Simulation summary

Q: What does PBE0-D3(BJ)/SMD//B3LYP-D4 give for the aqueous cleavage of the Si-Si bond of Si(OH)3-SiH3 (a cluster model of silicon) by water (3 further explicit waters, in pure water, associative path) (remark: this method missed its lab check; the change with temperature is unreliable)?
A: The lg(k/s⁻¹) per bond from Eyring theory in pure H2O at 80 °C is -2.5 and the lg(k/s⁻¹) per bond from Eyring theory in pure H2O at 160 °C is -1.3.